First-principles data

[rev-vdW-DF2] ZrVSe₄ (P6̄m2, hexagonal): maximum atom-resolved spin moment = 0.972 μ_B
[PET-MAD-S 1.6 (machine-learned potential)] CaSbI (Fmmm, orthorhombic): enthalpy of formation = -1.02 eV per atom